Rb2MgHF3 (space group Immm, orthorhombic); HISS+SOC; electron effective mass 0.72 electron masses
Na2NiSe2 (space group Cmc21, orthorhombic); TASK; electron effective mass 0.84 electron masses
MgNiO3 (space group R-3, rhombohedral); TM (remark: doubtful); electron effective mass 4.39 electron masses
ordered W0.5Mo0.5S0.5Se1.5 (space group P2/m, monoclinic), nanosheet, 1-layer slab; r²SCAN+D3(BJ); electron effective mass 0.43 electron masses
ordered Cd0.25Hg0.25Zn0.5Se (space group Pm, monoclinic); HSE12s; electron effective mass 0.11 electron masses
SrYAuSe3 (space group P21/m); r²SCAN; electron effective mass 0.28 electron masses
Ge2SnF8 (space group C2/m, monoclinic); HSE06; electron effective mass 1.19 electron masses
ordered Ga0.8Al0.2As (space group Imm2, orthorhombic); PBEsol; electron effective mass 0.04 electron masses
Sr6IrRhC6P4N2 (space group Pm, monoclinic); r²SCAN+rVV10 (remark: doubtful: the gap is so narrow that the bands may be inverted); electron effective mass 1.67 electron masses
K2SBr6 (space group Fm-3m, cubic); TPSS; electron effective mass 0.38 electron masses
CuAgAl2S2Te2 (space group P1, triclinic); rSCAN; electron effective mass 0.18 electron masses
MgAg2SiS4 (space group I-42m, tetragonal); HSE06; electron effective mass 0.25 electron masses
Sn5S6 (space group C2/m, monoclinic); optB86b-vdW (remark: doubtful: the gap is so narrow that the bands may be inverted); electron effective mass 0.53 electron masses
ordered Hf0.75Ti0.25SSe (space group Pm, monoclinic), nanosheet, 2L; LDA (remark: doubtful: the gap is so narrow that the bands may be inverted); electron effective mass 0.44 electron masses
SrCaYAgSe4 (space group P2/m, monoclinic); vdW-DF; electron effective mass 0.49 electron masses
Li2AgPSe4 (space group I-42m, tetragonal); PBEsol; electron effective mass 0.40 electron masses
CdHgTe2 (space group P21/c), sheet, 1 layer; HSE06+D3(BJ); electron effective mass 0.13 electron masses
K2HfZrO6 (space group Cm); TASK; electron effective mass 1.22 electron masses
ordered Cs0.5K0.5AlTe2 (space group C2, monoclinic); MGGAC; electron effective mass 0.72 electron masses
RbSrCl3 (space group Pnma, orthorhombic); SOGGA; electron effective mass 0.41 electron masses
Rb2OsO2F4 (space group C2/m, monoclinic); PBEsol (remark: doubtful); electron effective mass 4.02 electron masses
barium metasilicate (space group R-3m, rhombohedral); PBEsol+D3; electron effective mass 0.40 electron masses
Cu3AgAl4O8 (space group R-3m, rhombohedral); r²SCAN+D4; electron effective mass 0.67 electron masses
Ba3SrN2FBr (space group Pm); r²SCAN (remark: doubtful); electron effective mass 0.83 electron masses